| crystal | space group | functional | remark | formation energy from the elements [eV/atom] |
|---|---|---|---|---|
| Ti2GaN | R3m | HSE06 | doubtful: it includes the strain energy of another functional's geometry | -1.27 |
| ordered PtSi₀.₅Ge₁.₅ | P3m1 | r²SCAN+rVV10 | - | -0.07 |
| Na₂TaBiO₆ | Fm3̄m | MS1 | - | -1.85 |
| Sn₃PbGe₂Si₂ | C2 | PBEsol | - | 0.14 |
| HfTiCu4Al2 | P-6m2 | PBEsol | - | -0.31 |
| K₂SnHfTe₄ | P2/m | r2SCAN | - | -0.96 |
| TiVGe | P4/nmm | mBEEF | - | -0.63 |
| ordered Sn₀.₂₅Ge₀.₇₅O₂ | Cmmm | vdW-DF | doubtful: it includes the strain energy of another functional's geometry | -1.42 |
| HfTa₂WO₁₀ | P4mm | r²SCAN+rVV10 | - | -2.90 |
| SrAgGa₂Sn | Imm2 | PBEsol | - | -0.41 |
| Hg2ZnSeTe2 | Imm2 | LDA | - | -0.25 |
| Mg₂Zn₂SSe₃ | P3m1 | rVV10 | - | -1.00 |